aqueous-phase [CuBr2(H2O)3], square pyramidal, doublet by ωB97M-V/SMD//B3LYP-D4 with 12 explicit outer waters → total intrinsic atomic orbital charge on the outer waters 0.25 e
[Y(C2H3O2)(OH)(H2O)5]⁺ in aqueous solution, dodecahedral, singlet, ligand bound by 2 carboxyl O; ligand, in any protonation state: acetate by ωB97M-V/SMD//B3LYP-D4 with 12 explicit outer waters → total intrinsic atomic orbital charge on the outer waters 0.21 e